Fe5Co2Pt2Ni in P4mm, #99, +1.2% biaxial strain parallel to (100)
functional: SevenNet-l3i5 (machine-learned potential)
strain-induced change in total energy: 1.849 meV atom⁻¹
average in-plane stress (tensile positive): 2.097 GPa

VPd2 in Immm, #71, -1% biaxial strain parallel to (010)
functional: MEAM (force field)
strain-induced change in total energy: 1.565 meV atom⁻¹
average in-plane stress (tensile positive): -1.778 GPa

Li2Si3O7 in Pbcm, +1.6% uniaxial strain along [100], other dimensions held
functional: PBEsol
strain-induced change in total energy: 1.023 meV atom⁻¹
uniaxial tensile stress (negative in compression): 1.682 GPa

Ni3Cu3Ga2 in Pmmm, +1.5% biaxial strain in the (010) plane
functional: PET-OMat-S (machine-learned potential)
strain-induced change in total energy: 3.006 meV atom⁻¹
average in-plane stress (tensile positive): 2.622 GPa

GaVO4 in Cmcm, #63, -0.75% [100] uniaxial strain
functional: PET-OMat-S+D3(BJ) (machine-learned potential)
strain-induced change in total energy: 0.386 meV atom⁻¹
uniaxial tensile stress (negative in compression): -1.393 GPa

rock-salt ZnO, -1.5% [001] uniaxial strain
functional: LDA+U
strain-induced change in total energy: 1.254 meV atom⁻¹
uniaxial tensile stress (negative in compression): -2.939 GPa

C3H3BrN2O3 in P21/m, #11, -1% biaxial strain parallel to (001)
functional: rVV10
strain-induced change in total energy: 0.164 meV atom⁻¹
average in-plane stress (tensile positive): -0.238 GPa

Sn2Ge3SSe4 in R3m, #160, (10-10) in-plane biaxial strain of +2.4%, no out-of-plane cell relaxation
functional: MACE-MPA-0 (machine-learned potential)
strain-induced change in total energy: 5.819 meV atom⁻¹
average in-plane stress (tensile positive): 1.500 GPa

MoWPt4 in C2/m, +0.8% biaxial strain in the (100) plane
functional: EAM (force field)
strain-induced change in total energy: 1.477 meV atom⁻¹
average in-plane stress (tensile positive): 1.838 GPa

Cd2Zn3S3Se2 in R3m, #160, +2.4% [0001] uniaxial strain
functional: Stillinger-Weber (force field)
strain-induced change in total energy: 4.649 meV atom⁻¹
uniaxial tensile stress (negative in compression): 2.685 GPa

Ti3Pt3Ge2Si in Imm2, #44, +1.6% biaxial strain parallel to (001)
functional: MACE-MPA-0 (machine-learned potential)
strain-induced change in total energy: 5.429 meV atom⁻¹
average in-plane stress (tensile positive): 3.029 GPa

CuZr in Cm, #8, -4.5% [001] uniaxial strain
functional: MEAM (force field)
strain-induced change in total energy: 18.33 meV atom⁻¹
uniaxial tensile stress (negative in compression): -7.701 GPa

Ti2Pd3NiGe3 in Amm2, #38, +1.5% biaxial strain parallel to (001)
functional: SevenNet-l3i5 (machine-learned potential)
strain-induced change in total energy: 4.022 meV atom⁻¹
average in-plane stress (tensile positive): 2.767 GPa

Y4In2O in P21/m, -2% biaxial strain in the (001) plane
functional: MACE-MPA-0 (machine-learned potential)
strain-induced change in total energy: 5.808 meV atom⁻¹
average in-plane stress (tensile positive): -1.791 GPa

Li2HgGeS2Se2 in Fmm2, +2% biaxial strain in the (001) plane
functional: r2SCAN
strain-induced change in total energy: 3.159 meV atom⁻¹
average in-plane stress (tensile positive): 1.077 GPa

InGaMgO4 in R3m, #160, (0001) in-plane biaxial strain of +1.6%, no out-of-plane cell relaxation
functional: PET-OMAD-S+D3(BJ) (machine-learned potential)
strain-induced change in total energy: 6.640 meV atom⁻¹
average in-plane stress (tensile positive): 5.608 GPa

WRu4NiAl2 in R-3m, #166, (10-10) in-plane biaxial strain of +2.4%, no out-of-plane cell relaxation
functional: PET-OMAD-S (machine-learned potential)
strain-induced change in total energy: 25.29 meV atom⁻¹
average in-plane stress (tensile positive): 11.97 GPa

SrAuSn2 in Cmcm, #63, -1% [100] uniaxial strain
functional: SevenNet-0 (machine-learned potential)
strain-induced change in total energy: 0.146 meV atom⁻¹
uniaxial tensile stress (negative in compression): -0.169 GPa

ordered TlBr0.8I0.2 in C2/m, #12, +1.5% biaxial strain parallel to (001)
functional: r2SCAN
strain-induced change in total energy: 1.066 meV atom⁻¹
average in-plane stress (tensile positive): 0.312 GPa

Ba2La2O5 in P21/c, #14, +1.5% biaxial strain parallel to (001)
functional: r2SCAN
strain-induced change in total energy: 2.947 meV atom⁻¹
average in-plane stress (tensile positive): 1.862 GPa

Cd5MgSe4Te2 in P3m1, #156, [11-20] axis strained by +1.6%, remaining dimensions unchanged
functional: r2SCAN
strain-induced change in total energy: 1.316 meV atom⁻¹
uniaxial tensile stress (negative in compression): 1.054 GPa

Cr3Si-type V3Ge, +3% [110] uniaxial strain
functional: PET-MAD-S 1.6 (machine-learned potential)
strain-induced change in total energy: 6.286 meV atom⁻¹
uniaxial tensile stress (negative in compression): 5.069 GPa

BaGe7P12 in R-3, #148, +1% biaxial strain parallel to (0001)
functional: MACE-MPA-0 (machine-learned potential)
strain-induced change in total energy: 1.409 meV atom⁻¹
average in-plane stress (tensile positive): 1.011 GPa

stannite Cu2CdSnTe4, +1.5% [100] uniaxial strain
functional: MACE-MPA-0 (machine-learned potential)
strain-induced change in total energy: 0.579 meV atom⁻¹
uniaxial tensile stress (negative in compression): 0.404 GPa

D022 TaPd3 in I4/mmm, #139, +1% biaxial strain parallel to (110)
functional: EAM (force field)
strain-induced change in total energy: 3.191 meV atom⁻¹
average in-plane stress (tensile positive): 3.197 GPa

KClF6 in R-3m, +0.8% biaxial strain in the (11-20) plane
functional: PET-MAD-S 1.6 (machine-learned potential)
strain-induced change in total energy: 0.242 meV atom⁻¹
average in-plane stress (tensile positive): 0.326 GPa

Ca4AgSnN2 in Amm2, -1.2% uniaxial strain along [001]
functional: PET-OMAD-S (machine-learned potential)
strain-induced change in total energy: 0.582 meV atom⁻¹
uniaxial tensile stress (negative in compression): -0.771 GPa

Ta4N5 in I4/m, -1.5% uniaxial strain along [100]
functional: CHGNet 0.3.0 (machine-learned potential)
strain-induced change in total energy: 1.084 meV atom⁻¹
uniaxial tensile stress (negative in compression): -2.042 GPa

MnAl in Pm-3m, +0.8% biaxial strain in the (001) plane
functional: HSE06
remark: doubtful
strain-induced change in total energy: -0.115 meV atom⁻¹
average in-plane stress (tensile positive): 0.403 GPa

inverse perovskite Sc3InN, +1% [001] uniaxial strain
functional: MACE-MPA-0 (machine-learned potential)
strain-induced change in total energy: 0.802 meV atom⁻¹
uniaxial tensile stress (negative in compression): 1.429 GPa

Ga3Al5As8 in Cm, +2.25% uniaxial strain along [001]
functional: PBEsol
strain-induced change in total energy: 3.782 meV atom⁻¹
uniaxial tensile stress (negative in compression): 2.398 GPa

Ge3Sn2SeTe4 in Imm2, #44, (001) in-plane biaxial strain of +3%, no out-of-plane cell relaxation
functional: SevenNet-l3i5 (machine-learned potential)
strain-induced change in total energy: 16.41 meV atom⁻¹
average in-plane stress (tensile positive): 2.780 GPa